Q: What does r²SCAN give for orthorhombic Cs<sub>2</sub>Pb<sub>2</sub>Cl<sub>5</sub>F [Amm2] (remark: doubtful: it includes the strain energy of another functional's geometry)?
A: The energy of mixing ΔE<sub>mix</sub> (reference states: CsPbF<sub>3</sub> and CsPbCl<sub>3</sub>, both in space group Amm2) is -2.009 meV/atom.